Computed values

| Compound | Case | Method | Remark | Result |
|---|---|---|---|---|
| initially unpassivated, dimerized silicon (100) in the buckled p(2×2) structure, after taking up 3.4 HF per nm² by adsorption | reaction HF(g) → HF(surface, split or whole), A = 1.18 nm² per surface cell | rev-vdW-DF2//r2SCAN+rVV10 | r2SCAN+rVV10 missed its lab check on metals | avg. reaction energy, zero to current coverage -2.86 eV; mean reaction energy between 1.7 nm⁻² and this coverage -2.89 eV |
| hydroxylated monoclinic HfO2(001), with 7.6 bridging OH per nm², after adsorbing 1.9 HCl per nm² | reaction HCl(g) → HCl(surface, split or whole), 1.05 nm² cell | HSE06//r2SCAN+rVV10 | not checked against measurements | avg. reaction energy, zero to current coverage -1.39 eV; mean reaction energy between 0.9 nm⁻² and this coverage -1.43 eV |